First-principles data

OFR2 predicts that SrCu2O3 in Cmmm has a near-Fermi-level density of states (DOS, window half-width ≈ 0.4 eV) of 0.309 states/eV per atom.

HISS gives the (010) surface of MnFeB2 in Amm2 (4.3 Å film) a total magnetic moment per atom of 1.53 Bohr magnetons per atom.

GGA-PBEsol gives Co-site Au (Au_Co) in V3Co in Pm-3n (1 in 8) a near-Fermi-level density of states (DOS, window half-width ≈ 0.4 eV) of 1.148 states/eV per atom.

r2SCAN+rVV10 gives C-site P (PC) in BaNCOI in Pnma (1 in 8) a total spin moment per cell of 1 Bohr magnetons and a largest atomic spin magnetic moment of 0.201 Bohr magnetons.

LDA (VWN) gives the (11-20) surface of Ba3Sr in P-6m2 (8.6 Å film) (remark: doubtful) a near-Fermi-level density of states (DOS, window half-width ≈ 0.2 eV) of 1.534 states/eV per atom.

HSE gives O substituting for N (next to 2 Hf and 4 Nb) in HfNb4N5 in I4/m (1 in 20) a near-Fermi-level density of states (DOS, window half-width ≈ 0.4 eV) of 0.260 states/eV per atom.

GGA-PBEsol predicts that TaCo6Al5 (010) in Cmmm (12.2 Å film) has a surface energy of 2.05 J/m².

GGA-PBEsol gives Ti-site Sc (ScTi) (site 2 of 2) in Ca3LaTi4O12 in Pm (1 in 8) a near-Fermi-level density of states (DOS, window half-width ≈ 0.4 eV) of 0.148 states/eV per atom.

MS1 predicts that a neutral In vacancy (site 1 of 2) in In3GaTe4 in Cmmm (32-atom cell) has a near-Fermi-level density of states (DOS, window half-width ≈ 0.4 eV) of 0.370 states/eV per atom.

DD-RSH-CAM predicts that Zr2Sn3S10 in P-3m1 has a theoretical largest energy gap near the Fermi level of 2.013 eV and a theoretical HOMO-LUMO gap of 2.013 eV.

LDA+SOC gives a (001) slab of YbPdZn (about 8 Å thick) a near-Fermi-level density of states (DOS, window half-width ≈ 0.2 eV) of 0.473 states/eV per atom.

HSE gives RbSbS2 in P-1 a theoretical Eg (direct) of 2.771 eV.